SevenNet-l3i5 (machine-learned potential) run on Nb6Cr (C2/m), +1% uniaxial strain along [100], other dimensions held finished: ΔE vs. the undeformed cell = 1.039 meV per atom, stress along the uniaxial loading direction (positive for tension) = 1.889 GPa
CHGNet 0.3.0 (machine-learned potential) run on LiSrP (lithium strontium phosphide) (P-6m2), +2.4% biaxial strain in the (11-20) plane, other dimensions held finished: ΔE vs. the undeformed cell = 7.061 meV per atom, mean in-plane stress σ∥ (positive = tensile) = 1.998 GPa
CHGNet 0.3.0 (machine-learned potential) run on brookite TiO2 (Pbca), +6.75% shear strain between [100] and [001] finished: ΔE vs. the undeformed cell = 10.39 meV per atom, tangential stress = 4.530 GPa
GFN1-xTB (tight binding) run on ordered In0.4Ga0.6As0.8Sb0.2 (R3m), +1% biaxial strain in the (0001) plane finished: ΔE vs. the undeformed cell = 1.488 meV per atom, mean in-plane stress σ∥ (positive = tensile) = 0.902 GPa
GGA-PBEsol run on ordered In0.25Ga0.75As (Pmm2), -1% biaxial strain in the (010) plane finished: ΔE vs. the undeformed cell = 2.052 meV per atom, mean in-plane stress σ∥ (positive = tensile) = -1.387 GPa
MACE-MPA-0+D3(BJ) (machine-learned potential) run on orthorhombic Sb2Se3 (Pnma), -2% uniaxial strain along [001] finished: ΔE vs. the undeformed cell = 1.223 meV per atom, stress along the uniaxial loading direction (positive for tension) = -0.722 GPa
MS-PBEl run on wurtzite ZnS (P63mc), -1.2% uniaxial strain along [11-20] finished: ΔE vs. the undeformed cell = 1.063 meV per atom, stress along the uniaxial loading direction (positive for tension) = -1.381 GPa
GGA-PBEsol run on Hf-Ru-Ir-Al compound HfRuIrAl (F-43m), -1% uniaxial strain along [111] finished: ΔE vs. the undeformed cell = 1.534 meV per atom, stress along the uniaxial loading direction (positive for tension) = -3.175 GPa
PET-OMat-S (machine-learned potential) run on CaZn2P2 (calcium zinc phosphide) (P-3m1), -3% biaxial strain in the (0001) plane finished: ΔE vs. the undeformed cell = 18.65 meV per atom, mean in-plane stress σ∥ (positive = tensile) = -5.435 GPa
BEEF-vdW run on alpha′-InAg3 (Pm-3m), +1% uniaxial strain along [111] (remark: doubtful: the k-mesh, or the interpolation on it, may be too coarse) finished: ΔE vs. the undeformed cell = 0.006 meV per atom, stress along the uniaxial loading direction (positive for tension) = 0.249 GPa
PET-MAD-S 1.6 (machine-learned potential) run on Y-Pb compound YPb2 (Cmcm), +1.5% biaxial strain in the (100) plane, other dimensions held finished: ΔE vs. the undeformed cell = 4.381 meV per atom, mean in-plane stress σ∥ (positive = tensile) = 1.586 GPa
LDA run on rock-salt CaO (Fm-3m), +5.4% shear strain between [110] and [001] finished: ΔE vs. the undeformed cell = 9.839 meV per atom, tangential stress = 4.414 GPa